Simulation summary

We ran DFT (PBE) on Si4C3Ge (Cm) and found that its unit-cell parameter a is 10.84 angstrom, its length of lattice vector b is 2.789 angstrom, its c is 6.762 angstrom, its crystal density is 3.643 g cm⁻³, its mean NN distance is 1.876 angstrom and its lattice angle β of the conventional cell is 99.79 °.